First-principles data

| Crystal | Symmetry | System | Theory | Remark | κL reduction at 300 K [%] | Δ(1/κ) at 300 K [m K/kW] |
|---|---|---|---|---|---|---|
| 4H-SiC | P63mc | O on C's site, 4H polytype, hexagonal (h) C site, charge +1, 1 unpaired electron, no free-carrier scattering, 1e20 defects/cm³, averaged over directions | PBEsol (partly with r2SCAN force constants) + T-matrix and Boltzmann transport | the same calculation in r2SCAN missed its lab check on dopants that give free carriers; the defect's scattering is probably a little low; leaves out scattering by the defect's spin or reorientation; from a small supercell, whose images affect the defect strongly | 58 | 3.2 |